Relaxed structures from a DFT study of these cases:
- an O vacancy with 2 N in place of 2 O beside it near the interface of amorphous Al2O3 on amorphous SiO2
- an O vacancy near the interface of amorphous Al2O3 on amorphous SiO2

They can include metastable forms and reference structures, such as a clean host or a free molecule. Learned potentials proposed many of the starting structures, and made any amorphous part.

A periodic cell (Al52N2O145Si35, charge -2), relaxed in r2SCAN:
234
Lattice="11 0 0 0 11 0 0 0 24.3453" pbc="T T T"
Al 2.379 8.489 0.04
Al 5.359 0.987 0.12
Al 2.5 2.905 0.13
O 2.908 6.314 0.198
Si 7.116 7.383 0.239
O 1.042 1.949 0.345
O 4.189 8.715 0.335
Si 8.888 5.125 0.39
O 4.074 2.15 0.461
Al 5.995 4.769 0.552
O 2.407 10.319 0.592
Al 0.888 0.219 0.775
Al 10.512 2.79 0.847
O 7.648 4.31 1.103
O 6.055 6.491 1.141
O 9.434 1.521 1.17
Al 9.823 7.747 1.227
O 8.073 8.283 1.227
O 9.535 6.016 1.615
O 5.137 0.207 1.712
O 1.865 8.011 1.664
Al 3.867 9.991 1.655
O 2.648 3.669 1.754
Al 2.38 6.329 1.917
O 5.434 4.071 2.04
Al 4.177 2.904 2.165
O 10.91 3.502 2.402
O 0.598 10.854 2.502
Al 8.516 1.241 2.581
O 10.519 8.501 2.584
O 7.522 10.807 2.71
O 1.157 5.515 2.847
O 5.761 8.424 2.834
Al 7.365 9.087 2.85
Al 5.415 6.734 2.891
Al 1.257 9.182 2.886
Al 7.12 4.071 2.993
Al 10.305 5.115 2.96
O 7.086 2.244 3.083
Al 1.525 3.677 3.173
O 3.668 6.412 3.18
O 3.022 9.868 3.176
Al 5.931 0.824 3.299
O 4.425 2.022 3.645
O 8.746 4.373 3.655
O 1.677 1.988 3.849
Al 0.33 0.881 3.934
O 6.345 5.575 3.899
O 9.597 1.327 3.986
O 8.367 8.301 4.04
O 10.194 6.201 4.314
Al 10.2 7.93 4.309
O 2.714 4.081 4.45
O 0.976 8.49 4.494
O 5.518 10.702 4.518
Al 3.88 10.281 4.685
Al 3.039 5.75 4.816
Al 3.163 2.332 5.002
Al 9.141 5.122 5.341
O 0.282 10.871 5.439
Al 9.4 2.258 5.499
O 10.883 3.176 5.471
O 3.529 8.739 5.529
O 2.988 0.535 5.587
Al 6.234 5.903 5.748
O 4.422 5.691 5.832
Al 7.901 8.168 5.771
O 8.374 3.585 6.049
O 8.013 6.334 5.973
Al 1.86 8.301 5.968
O 1.998 6.56 6.146
O 6.123 7.696 6.114
O 9.886 8.268 6.126
O 8.051 9.962 6.054
Al 9.776 10.301 6.43
Al 1.612 0.148 6.601
O 6.588 1.649 6.704
O 3.539 2.96 6.697
O 10.315 5.412 6.709
O 9.457 1.102 6.808
Al 4.717 8.496 6.774
Al 6.896 0 6.918
O 6.123 4.578 7.007
Al 0.001 3.858 7.059
O 5.485 10.003 7.134
Al 7.133 3.165 7.221
Al 4.371 4.519 7.306
O 1.756 9.504 7.33
Al 9.854 6.848 7.613
O 1.286 1.454 7.704
O 1.562 4.208 7.715
Al 1.87 5.914 7.886
O 10.267 10.304 8.129
Al 2.534 2.781 8.289
O 3.577 5.848 8.348
Al 10.525 1.212 8.426
O 10.114 3.066 8.378
O 0.49 6.947 8.455
O 8.809 8.08 8.457
O 4.031 8.648 8.451
O 7.402 10.459 8.594
O 8.787 5.671 8.78
Al 5.722 9.487 8.857
O 7.357 3.348 9.015
O 4.292 3.595 9.003
Al 2.523 9.41 8.988
Al 8.952 9.716 9.154
Al 9.004 4.003 9.39
Al 7.838 7.001 9.431
O 6.309 7.928 9.592
O 5.345 10.854 9.835
Al 5.844 3.64 9.942
O 2.641 10.916 9.887
O 1.952 2.716 9.984
N 10.777 0.856 10.218
Al 3.75 5.365 10.159
O 1.784 5.477 10.172
Al 0.714 6.92 10.239
O 1.94 8.258 10.288
O 5.639 5.34 10.399
Al 7.056 0.185 10.61
Al 1.505 1.177 10.792
N 8.588 10.058 10.877
O 9.736 4.184 10.956
Si 9.374 0.574 11.149
O 4.041 6.929 11.123
Al 4.152 10.873 11.137
O 7.822 6.778 11.168
Al 5.906 7.015 11.213
O 10.353 7.406 11.158
O 5.776 2.635 11.346
Al 1.543 3.931 11.304
Si 2.965 8.043 11.618
O 3.337 4.221 11.745
O 3.705 9.379 11.917
O 5.847 0.045 12.046
O 3.099 0.979 12.07
Si 9.094 7.199 12.145
O 0.922 2.361 12.243
O 7.597 4.114 12.452
Si 9.188 4.391 12.467
O 0.902 5.005 12.568
O 9.868 0.775 12.739
Si 6.396 3.113 12.759
O 2.011 7.417 12.751
O 6.059 7.882 12.752
O 9.353 5.883 13.046
O 8.629 8.319 13.213
Si 10.691 2.039 13.296
Si 3.701 4.093 13.347
O 9.812 3.36 13.513
O 5.297 4.04 13.548
Si 1.618 6.033 13.54
Si 6.112 0.37 13.592
Si 3.242 1.138 13.689
O 6.828 1.834 13.685
Si 7.111 8.526 13.781
O 3.108 2.724 14.014
O 3.004 5.354 14.109
O 6.914 10.111 14.196
O 4.642 0.558 14.257
O 2.132 0.233 14.442
O 0.641 6.497 14.731
O 0.082 1.703 14.841
O 7.014 7.778 15.233
Si 1.039 0.644 15.551
O 0.279 10.357 16.138
Si 10.956 6.562 16.163
O 9.788 5.461 16.425
O 10.293 8.014 16.454
O 1.785 1.336 16.795
Si 6.85 7.879 16.816
O 5.383 7.332 17.237
Si 10.679 9.363 17.247
O 1.123 6.319 17.252
O 7.083 9.448 17.298
O 7.775 6.758 17.542
O 8.141 1.227 17.58
O 1.704 3.78 17.649
Si 8.83 5.562 17.733
O 3.19 8.365 17.924
O 8.185 4.056 17.951
O 9.445 10.032 18.03
Si 7.957 10.625 18.045
Si 1.852 2.248 18.091
Si 1.844 5.277 18.224
O 3.402 5.727 18.258
Si 4.203 7.148 18.285
O 0.689 8.997 18.447
Si 8.003 2.556 18.567
O 3.29 2.017 18.812
O 9.734 6.112 18.974
Si 2.18 9.013 18.999
O 0.742 1.765 19.197
O 6.516 2.322 19.212
O 2.594 10.529 19.28
O 7.282 10.8 19.524
O 1.099 5.267 19.677
O 9.049 2.452 19.828
O 4.703 7.283 19.839
Si 3.321 0.816 19.899
Si 6.332 0.978 20.125
O 4.827 0.433 20.192
Si 10.661 5.771 20.259
O 2.318 8.115 20.342
Si 0.802 1.437 20.8
O 9.714 4.727 21.044
Si 3.651 7.526 21.061
O 2.393 1.284 21.17
Si 9.568 3.159 21.209
O 10.998 0.131 21.276
O 10.983 6.853 21.38
O 6.639 1.348 21.633
O 0.06 2.636 21.58
O 3.368 6.195 21.913
O 4.289 8.646 22.034
O 9.931 9.005 22.104
O 8.536 2.876 22.413
Si 10.131 10.54 22.532
Si 0.01 7.893 22.608
O 8.706 0.273 22.709
Si 7.713 1.537 22.808
O 1.526 8.367 22.91
O 2.486 4.06 23.226
Si 3.434 5.353 23.298
Si 5.063 9.142 23.336
O 5.186 10.711 23.334
O 6.454 8.317 23.478
O 4.969 4.877 23.552
O 8.004 6.209 23.851
O 10.868 10.526 23.947
O 10.477 7.388 24.041
O 6.869 1.757 24.156
O 10.013 4.154 24.204

A periodic cell (Al52N2O145Si35, charge -2), relaxed in r2SCAN:
234
Lattice="11 0 0 0 11 0 0 0 24.3453" pbc="T T T"
Al 2.352 8.731 0.032
Al 2.514 2.923 0.129
Al 5.336 0.986 0.159
Si 7.123 7.419 0.183
O 1.039 1.993 0.348
O 2.979 6.167 0.267
O 4.177 8.674 0.266
Si 8.896 5.175 0.407
O 4.085 2.174 0.507
Al 5.995 4.809 0.564
O 2.529 10.411 0.648
Al 0.993 0.273 0.809
Al 10.512 2.836 0.86
O 7.645 4.368 1.117
O 6.07 6.556 1.131
O 9.408 1.582 1.159
Al 9.825 7.802 1.221
O 8.059 8.361 1.165
O 9.518 6.082 1.635
O 1.858 8.068 1.603
O 5.178 0.205 1.759
O 2.615 3.675 1.755
Al 4.135 9.774 1.782
Al 2.362 6.381 1.89
O 5.414 4.133 2.055
Al 4.154 2.964 2.186
O 10.89 3.571 2.413
O 0.664 10.902 2.519
Al 8.509 1.319 2.58
O 5.613 8.616 2.642
O 10.499 8.588 2.576
Al 7.337 9.156 2.744
Al 5.375 6.835 2.844
O 7.502 10.882 2.776
O 1.156 5.579 2.865
Al 1.288 9.219 2.878
Al 7.108 4.164 3.003
Al 10.289 5.184 2.994
O 7.076 2.321 3.09
Al 1.508 3.736 3.176
O 3.643 6.532 3.17
O 3.092 9.84 3.199
Al 5.918 0.922 3.292
O 4.415 2.037 3.646
O 8.724 4.459 3.669
Al 0.335 0.911 3.948
O 1.649 2.061 3.894
O 6.303 5.7 3.862
O 8.225 8.293 3.94
O 9.616 1.402 3.952
O 10.189 6.28 4.347
Al 10.172 8.015 4.283
O 2.763 4.142 4.392
O 1.004 8.499 4.46
O 5.524 10.822 4.645
Al 3.834 10.309 4.723
Al 3.007 5.821 4.79
Al 3.129 2.398 5.006
Al 9.134 5.197 5.381
O 0.301 10.892 5.413
Al 9.398 2.331 5.467
O 10.842 3.307 5.505
O 2.996 0.581 5.597
O 3.524 8.807 5.617
Al 6.199 5.981 5.732
Al 7.885 8.231 5.719
O 4.376 5.795 5.828
O 7.967 6.403 5.929
O 8.355 3.639 6.037
Al 1.823 8.337 5.973
O 9.78 8.524 5.96
O 7.902 10.052 6.01
O 1.933 6.591 6.125
O 6.079 7.777 6.08
Al 6.48 0.055 6.217
Al 9.653 10.35 6.405
O 6.54 1.716 6.503
Al 1.596 0.16 6.586
O 9.488 1.135 6.711
O 3.472 3.046 6.676
O 10.253 5.459 6.79
Al 4.712 8.528 6.88
O 6.064 4.613 6.95
Al 7.091 3.202 7.164
Al 10.842 3.859 7.171
O 5.55 10.025 7.239
Al 4.316 4.596 7.281
O 1.694 9.516 7.349
O 1.3 1.468 7.673
O 1.438 4.215 7.763
Al 1.764 5.92 7.83
Al 9.705 6.624 7.961
O 10.129 10.339 8.117
Al 2.479 2.826 8.277
O 3.467 5.891 8.335
Al 10.556 1.149 8.383
O 10.014 2.925 8.425
O 0.419 6.894 8.545
O 3.997 8.729 8.512
O 8.824 8.081 8.621
O 8.507 5.627 8.772
O 7.198 3.219 8.946
O 4.213 3.659 8.966
Al 2.45 9.405 9.015
Al 5.723 9.595 8.985
O 7.35 10.267 9.294
Al 7.682 6.975 9.433
Al 9.033 9.705 9.38
O 6.164 7.898 9.637
O 5.143 0.15 9.686
Al 8.86 3.066 9.786
Al 5.759 3.653 9.874
O 2.603 10.878 9.923
O 1.991 2.743 9.992
N 10.979 0.86 10.142
Al 3.669 5.351 10.155
O 1.759 5.452 10.261
Al 0.696 6.876 10.309
O 1.888 8.245 10.327
Al 6.78 0.622 10.42
O 5.56 5.307 10.423
N 8.37 1.484 10.619
Al 1.602 1.2 10.789
O 9.776 4.096 10.931
Si 9.642 0.384 11.035
Al 4.095 10.87 11.076
O 5.784 2.508 11.215
O 7.749 6.779 11.185
O 3.978 6.892 11.152
Al 5.829 6.977 11.241
O 10.318 7.342 11.214
Al 1.5 3.916 11.331
Si 2.936 8.034 11.636
O 3.312 4.167 11.758
O 3.724 9.362 11.881
O 5.901 10.946 11.908
O 3.12 0.986 12.066
Si 9.042 7.079 12.154
O 0.94 2.339 12.26
O 7.574 4.043 12.304
Si 9.177 4.28 12.42
Si 6.401 3.027 12.646
O 0.889 4.97 12.641
O 10.027 0.573 12.666
O 2.002 7.412 12.795
O 5.995 7.795 12.812
O 9.291 5.763 13.054
O 8.589 8.268 13.158
Si 10.693 1.923 13.253
Si 3.705 4.048 13.339
Si 6.134 0.285 13.469
O 6.856 1.745 13.545
O 9.716 3.184 13.455
O 5.312 3.94 13.454
Si 1.638 6.008 13.574
Si 3.265 1.114 13.686
Si 7.087 8.451 13.785
O 3.135 2.688 14.053
O 3.043 5.326 14.111
O 6.911 10.049 14.134
O 4.681 0.496 14.157
O 2.177 0.209 14.465
O 0.068 1.625 14.813
O 0.672 6.465 14.781
O 7.052 7.746 15.256
Si 1.05 0.61 15.547
O 0.315 10.307 16.131
Si 10.968 6.536 16.201
O 9.795 5.439 16.459
O 10.297 7.987 16.482
O 1.752 1.329 16.802
Si 6.866 7.861 16.837
O 5.392 7.316 17.24
O 1.122 6.303 17.305
Si 10.693 9.345 17.254
O 7.096 9.436 17.302
O 8.147 1.224 17.609
O 7.784 6.747 17.579
O 1.709 3.76 17.689
Si 8.838 5.548 17.767
O 3.197 8.348 17.926
O 8.187 4.046 17.987
O 9.459 10.033 18.02
Si 1.852 2.221 18.108
Si 7.967 10.614 18.053
Si 1.852 5.257 18.265
O 3.41 5.708 18.274
Si 4.211 7.131 18.289
O 0.698 8.999 18.463
Si 8.017 2.546 18.607
O 3.298 1.974 18.807
O 9.746 6.095 19.007
Si 2.191 8.99 19.009
O 0.753 1.736 19.226
O 6.541 2.308 19.269
O 2.626 10.493 19.326
O 7.29 10.77 19.531
O 1.11 5.245 19.721
O 4.717 7.266 19.84
Si 3.34 0.798 19.921
O 9.073 2.45 19.86
O 4.847 0.439 20.238
Si 6.362 0.95 20.163
Si 10.671 5.761 20.295
O 2.315 8.063 20.333
Si 0.826 1.442 20.835
O 9.718 4.728 21.088
Si 3.664 7.524 21.06
O 2.418 1.285 21.189
Si 9.582 3.156 21.245
O 0.028 0.145 21.346
O 10.989 6.862 21.4
O 0.085 2.652 21.6
O 6.715 1.267 21.67
O 3.408 6.223 21.958
O 4.29 8.71 21.962
O 9.958 9.023 22.162
O 8.557 2.858 22.452
Si 0.037 7.897 22.628
Si 10.185 10.548 22.614
O 8.767 0.274 22.843
Si 7.744 1.519 22.874
O 1.555 8.389 22.911
O 2.566 4.014 23.171
Si 3.489 5.324 23.309
Si 5.053 9.153 23.286
O 6.447 8.325 23.412
O 5.184 10.717 23.362
O 5.043 4.873 23.516
O 8.028 6.247 23.838
O 10.969 10.51 24.012
O 10.511 7.391 24.063
O 6.857 1.747 24.192
O 10.019 4.205 24.22

A periodic cell (Al52N2O145Si35, charge -2), relaxed in r2SCAN:
234
Lattice="11 0 0 0 11 0 0 0 24.3453" pbc="T T T"
Al 2.32 8.738 0.045
Al 5.322 0.99 0.169
Al 2.483 2.913 0.158
Si 7.083 7.394 0.197
O 2.967 6.134 0.307
O 4.143 8.675 0.286
O 1.005 1.987 0.363
Si 8.867 5.158 0.427
O 4.056 2.163 0.522
Al 5.966 4.781 0.578
O 2.49 10.411 0.657
Al 0.952 0.268 0.817
Al 10.482 2.825 0.884
O 7.616 4.352 1.137
O 6.033 6.531 1.146
O 9.38 1.566 1.174
Al 9.782 7.789 1.221
O 8.016 8.34 1.173
O 9.501 6.066 1.65
O 1.813 8.053 1.605
O 5.149 0.207 1.77
O 2.58 3.641 1.799
Al 4.115 9.768 1.802
Al 2.324 6.371 1.913
O 5.383 4.101 2.066
Al 4.124 2.933 2.211
O 10.862 3.557 2.439
O 0.623 10.896 2.525
Al 8.474 1.29 2.587
O 5.569 8.602 2.641
O 10.45 8.578 2.574
Al 7.298 9.128 2.761
O 7.472 10.853 2.789
O 1.137 5.561 2.914
Al 5.332 6.822 2.853
Al 1.244 9.212 2.872
Al 7.066 4.14 3.012
Al 10.253 5.165 3.022
O 7.045 2.297 3.094
Al 1.476 3.712 3.221
O 3.604 6.519 3.189
O 3.046 9.836 3.199
Al 5.885 0.905 3.312
O 4.382 2.025 3.684
O 8.673 4.455 3.677
O 1.613 2.039 3.944
O 6.236 5.67 3.875
O 8.169 8.223 3.937
Al 0.297 0.889 3.963
O 9.575 1.369 3.964
Al 10.127 7.992 4.278
O 10.151 6.253 4.384
O 0.956 8.489 4.446
O 2.729 4.117 4.455
O 5.471 10.768 4.617
Al 3.78 10.29 4.731
Al 2.947 5.816 4.797
Al 3.103 2.377 5.061
Al 9.074 5.173 5.396
O 0.256 10.866 5.421
Al 9.338 2.289 5.475
O 10.763 3.309 5.474
O 2.962 0.563 5.633
O 3.461 8.779 5.604
Al 6.125 5.964 5.724
Al 7.853 8.183 5.728
O 4.291 5.831 5.88
O 9.732 8.518 5.931
O 8.302 3.603 6.035
O 7.893 6.349 5.971
O 6.033 7.762 6.044
Al 1.759 8.333 5.963
O 7.848 10.014 5.981
O 1.827 6.581 6.088
Al 6.431 0.008 6.181
O 6.466 1.686 6.369
Al 9.591 10.31 6.405
Al 1.541 0.129 6.597
O 9.432 1.099 6.733
O 3.424 3.025 6.78
O 5.98 4.582 6.92
O 10.146 5.417 6.858
Al 4.667 8.501 6.852
Al 6.99 3.146 7.09
Al 10.78 3.813 7.142
O 5.477 10.012 7.197
Al 4.239 4.633 7.345
O 1.659 9.491 7.359
O 1.195 1.439 7.655
O 1.358 4.212 7.737
Al 1.641 5.926 7.763
O 10.024 10.231 8.118
Al 2.293 2.772 8.246
Al 9.667 6.447 8.164
O 3.295 5.913 8.35
Al 10.428 1.079 8.435
O 10.042 2.899 8.432
O 3.999 8.681 8.492
O 0.362 6.879 8.587
O 8.654 7.814 8.669
O 7.184 3.197 8.838
Al 5.73 9.587 8.946
Al 2.474 9.388 8.999
O 4.27 3.871 9.076
O 7.356 10.308 9.116
O 8.712 5.323 9.166
Al 8.924 9.539 9.356
O 5.177 0.174 9.621
Al 7.521 6.621 9.575
Al 8.883 3.3 9.72
O 6.198 7.995 9.716
Al 5.87 3.812 9.826
O 2.655 10.866 9.889
O 1.932 2.734 9.985
N 0.029 0.693 10.134
Al 3.445 5.249 10.134
O 6.095 5.519 10.202
Al 6.847 0.674 10.266
O 1.623 5.412 10.338
Al 0.697 6.91 10.34
O 1.953 8.195 10.292
N 8.455 1.548 10.429
Al 1.626 1.144 10.787
Si 9.608 0.359 10.964
O 10.181 3.98 11.032
Al 4.167 10.857 11.025
O 5.864 2.623 11.129
O 4.052 6.755 11.097
Al 1.17 3.86 11.304
O 7.817 6.916 11.294
Al 5.869 7.125 11.276
O 10.389 7.407 11.307
Si 3.031 7.951 11.564
O 3.396 4.192 11.667
O 3.861 9.272 11.736
O 6 0.013 11.819
O 3.171 0.938 12.033
O 7.817 3.994 12.067
Si 9.11 7.124 12.237
O 0.936 2.21 12.285
Si 6.55 3.103 12.524
Si 9.388 4.26 12.45
O 9.895 0.552 12.617
O 2.082 7.352 12.728
O 0.972 4.86 12.78
O 6.021 7.89 12.859
O 9.393 5.75 13.06
Si 3.853 4.103 13.213
Si 10.665 1.812 13.259
O 5.488 4.079 13.3
O 8.668 8.25 13.311
Si 6.25 0.353 13.378
O 6.955 1.825 13.449
O 9.78 3.143 13.526
Si 3.379 1.153 13.637
Si 1.758 5.973 13.585
Si 7.136 8.52 13.824
O 3.329 2.737 13.949
O 4.799 0.523 14.079
O 3.21 5.356 14.051
O 7.03 10.138 14.083
O 2.311 0.285 14.481
O 0.027 1.423 14.795
O 0.827 6.479 14.81
O 7.004 7.835 15.293
Si 1.139 0.57 15.544
Si 0.053 6.534 16.198
O 0.548 10.209 16.157
O 9.872 5.437 16.439
O 10.354 7.976 16.465
O 1.742 1.393 16.781
Si 6.892 7.885 16.877
Si 10.77 9.324 17.244
O 1.168 6.314 17.344
O 5.441 7.319 17.325
O 7.134 9.449 17.359
O 7.849 6.756 17.54
O 8.177 1.249 17.59
O 1.727 3.774 17.729
Si 8.894 5.55 17.735
O 9.529 10.089 17.924
O 8.222 4.057 17.953
O 3.215 8.33 17.964
Si 8.029 10.644 18.048
Si 1.861 2.228 18.118
Si 1.886 5.264 18.308
O 3.449 5.697 18.323
Si 4.24 7.126 18.345
O 0.691 8.954 18.514
Si 8.042 2.566 18.589
O 3.311 1.956 18.798
O 9.781 6.078 18.995
Si 2.193 8.967 19.036
O 0.768 1.724 19.232
O 6.564 2.323 19.25
O 2.625 10.476 19.332
O 7.38 10.812 19.542
O 9.093 2.47 19.847
O 1.139 5.255 19.76
Si 3.361 0.778 19.909
O 4.726 7.264 19.901
Si 6.39 0.962 20.143
O 4.881 0.414 20.178
Si 10.685 5.762 20.301
O 2.31 8.046 20.362
Si 0.845 1.434 20.841
O 9.735 4.73 21.098
Si 3.651 7.518 21.101
O 2.443 1.27 21.183
Si 9.597 3.157 21.242
O 0.038 0.144 21.362
O 10.971 6.878 21.398
O 0.099 2.647 21.599
O 6.685 1.292 21.661
O 3.39 6.222 22.002
O 4.249 8.725 21.992
O 9.932 9.031 22.159
O 8.558 2.857 22.438
Si 0.005 7.901 22.633
Si 10.164 10.554 22.613
O 8.744 0.282 22.824
Si 7.724 1.531 22.861
O 1.521 8.384 22.93
O 2.534 4.003 23.199
Si 3.467 5.305 23.339
Si 5.028 9.149 23.31
O 6.406 8.295 23.422
O 5.188 10.71 23.383
O 5.02 4.844 23.528
O 7.994 6.224 23.857
O 10.929 10.507 24.021
O 10.462 7.386 24.058
O 6.837 1.761 24.181
O 9.989 4.189 24.24

A periodic cell (Al52N2O145Si35, charge -1, net moment 1 μB), relaxed in r2SCAN:
234
Lattice="11 0 0 0 11 0 0 0 24.3453" pbc="T T T"
Al 5.276 0.983 0.218
Si 7.166 7.443 0.242
Al 2.444 8.367 0.176
Al 2.503 2.998 0.332
O 2.886 6.316 0.306
O 1.125 1.939 0.443
Si 8.91 5.145 0.416
O 4.262 8.614 0.39
Al 5.967 4.859 0.568
O 4.082 2.239 0.656
O 2.511 10.192 0.74
Al 1.058 0.18 0.784
Al 10.57 2.822 0.824
O 9.402 1.604 1.036
O 7.602 4.34 1.044
O 6.1 6.566 1.173
Al 9.865 7.715 1.306
O 8.115 8.309 1.271
O 9.544 5.987 1.687
O 5.104 0.177 1.8
O 1.971 7.954 1.846
O 2.642 3.843 1.949
Al 4.006 9.792 1.851
O 5.416 4.213 2.105
Al 2.41 6.229 2.069
Al 4.162 3.044 2.322
O 0.036 3.575 2.328
Al 8.447 1.268 2.389
O 0.717 10.872 2.522
O 10.553 8.559 2.613
O 7.483 10.844 2.678
O 5.686 8.551 2.795
Al 7.364 9.129 2.806
Al 7.082 4.096 2.913
Al 5.442 6.805 2.918
O 7.026 2.261 3.02
Al 1.349 9.187 2.992
Al 10.33 5.091 3.092
O 1.161 5.613 3.133
Al 5.899 0.856 3.294
O 3.74 6.395 3.302
O 8.76 4.124 3.417
O 3.124 9.867 3.372
Al 1.438 3.804 3.503
O 4.428 2.055 3.732
O 9.605 1.409 3.767
Al 0.338 0.914 3.863
O 6.426 5.683 3.952
O 1.614 2.092 4.083
O 8.32 8.401 4.054
O 9.883 6.327 4.265
Al 10.129 8.054 4.328
O 0.877 8.53 4.597
Al 9.376 2.955 4.653
O 2.89 4.12 4.651
O 5.578 10.866 4.694
O 10.864 3.973 4.848
Al 3.111 5.836 4.987
Al 3.942 10.21 5.002
Al 3.186 2.3 5.083
O 0.14 10.96 5.372
O 3.326 8.597 5.544
Al 9.14 5.482 5.577
O 2.913 0.519 5.654
O 8.104 10.339 5.723
O 8.331 3.904 5.83
Al 6.262 6.062 5.769
Al 7.956 8.429 5.805
O 6.175 7.981 5.926
Al 9.506 0.359 6.079
O 4.457 6.234 6.102
Al 1.689 8.175 6.078
O 9.914 2.092 6.17
O 9.781 8.169 6.188
O 1.913 6.441 6.254
O 7.931 6.52 6.289
Al 6.473 10.92 6.382
Al 1.476 0.032 6.536
O 6.799 1.607 6.694
Al 4.573 8.136 6.659
Al 10.749 3.652 6.763
O 6.009 4.489 6.766
O 3.595 2.829 6.879
O 10.263 5.398 6.934
O 4.949 10.028 6.899
Al 7.224 3.215 7.019
O 1.372 3.984 7.368
O 1.605 9.46 7.376
Al 4.44 4.297 7.528
O 1.188 1.3 7.685
Al 9.874 7.063 7.665
O 9.706 0.115 7.819
O 7.087 10.004 7.948
Al 1.597 5.646 7.963
Al 2.259 2.65 8.077
O 0.534 7.133 8.383
O 4.001 8.416 8.415
O 10.23 3.079 8.52
O 3.351 5.391 8.526
Al 10.655 1.339 8.684
O 9.069 8.414 8.718
Al 5.554 9.47 8.652
O 7.643 3.541 8.778
Al 8.61 10.118 8.758
O 8.927 5.985 8.94
Al 2.481 9.215 8.944
O 4.83 3.595 9.167
Al 9.208 4.272 9.317
Al 7.975 7.337 9.539
O 6.308 7.974 9.631
O 2.024 2.614 9.828
O 2.712 10.727 9.84
O 5.351 10.859 9.762
O 1.079 5.243 9.858
Al 6.37 3.7 9.95
N 0.033 0.518 10.242
Al 4.13 5.07 10.179
Al 0.551 6.921 10.173
O 1.97 8.057 10.302
N 8.312 10.915 10.374
O 5.942 5.259 10.642
Al 6.697 0.554 10.719
Al 1.686 1.076 10.745
O 9.414 4.204 11.04
Al 1.429 3.933 11.09
O 4.096 6.697 11.07
Al 4.105 10.68 11.054
O 6.549 2.4 11.194
Al 5.976 7.019 11.248
O 7.883 6.972 11.24
Si 9.767 0.067 11.263
O 10.396 7.546 11.289
O 3.262 4.121 11.537
Si 3.036 7.836 11.572
O 3.865 9.149 11.78
O 3.064 0.802 12.034
O 5.694 0.057 12.097
O 0.886 2.385 12.053
Si 9.135 7.306 12.247
O 9.527 1.223 12.433
O 0.965 5.072 12.4
Si 9.167 4.481 12.608
Si 6.572 2.935 12.811
O 2.163 7.376 12.835
O 7.62 4.104 12.929
O 6.038 7.748 12.855
Si 10.659 2.137 13.14
O 9.348 5.986 13.138
O 5.18 3.631 13.199
Si 3.601 3.908 13.156
O 8.583 8.451 13.252
Si 1.678 5.964 13.505
O 10.042 3.548 13.565
Si 5.994 0.268 13.676
Si 3.143 1.018 13.67
O 6.865 1.644 13.737
O 2.924 2.611 13.865
Si 7.061 8.429 13.883
O 3.067 5.195 13.966
O 4.55 0.559 14.315
O 6.734 9.995 14.265
O 2.07 0.09 14.417
O 10.986 1.482 14.578
O 0.731 6.314 14.753
O 7.056 7.674 15.313
Si 0.931 0.559 15.473
O 0.177 10.314 16.123
Si 0.03 6.459 16.189
O 10.364 7.924 16.406
O 9.854 5.374 16.477
O 1.626 1.385 16.657
Si 6.887 7.78 16.91
Si 10.678 9.269 17.245
O 1.179 6.27 17.301
O 5.438 7.193 17.328
O 7.078 9.364 17.348
O 8.19 1.134 17.638
O 7.857 6.687 17.601
O 1.636 3.734 17.672
Si 8.904 5.478 17.798
O 3.215 8.216 17.939
Si 1.78 2.181 18.034
O 8.248 3.973 17.986
O 9.437 9.883 18.059
Si 7.971 10.533 18.105
Si 1.861 5.204 18.285
O 3.436 5.593 18.305
Si 4.229 7.019 18.353
O 0.732 8.938 18.407
Si 8.053 2.478 18.622
O 3.247 1.93 18.685
O 9.799 6.031 19.04
Si 2.218 8.941 18.976
O 0.701 1.653 19.144
O 2.67 10.46 19.144
O 6.566 2.261 19.259
O 7.288 10.721 19.571
O 1.144 5.213 19.748
Si 3.326 0.76 19.809
O 9.086 2.384 19.884
O 4.682 7.19 19.912
O 4.829 0.439 20.173
Si 6.355 0.92 20.174
Si 10.704 5.702 20.353
O 2.328 8.136 20.378
Si 0.786 1.355 20.758
O 2.382 1.188 21.075
O 9.735 4.659 21.115
Si 3.635 7.516 21.124
O 10.947 0.077 21.247
Si 9.597 3.085 21.273
O 0.038 6.778 21.48
O 0.112 2.576 21.57
O 6.668 1.24 21.69
O 3.286 6.204 21.985
O 4.342 8.614 22.065
O 10.013 8.944 22.203
O 8.577 2.754 22.473
Si 10.175 10.498 22.576
Si 0.093 7.837 22.702
O 8.715 0.155 22.804
Si 7.729 1.43 22.89
O 1.607 8.312 23.015
O 2.46 4.074 23.361
Si 3.389 5.377 23.37
Si 5.056 9.152 23.388
O 5.053 10.728 23.41
O 6.512 8.42 23.516
O 4.939 4.936 23.582
O 8.062 6.274 23.88
O 0.001 10.585 23.935
O 10.567 7.349 24.146
O 6.84 1.649 24.218
O 10.02 4.183 24.191
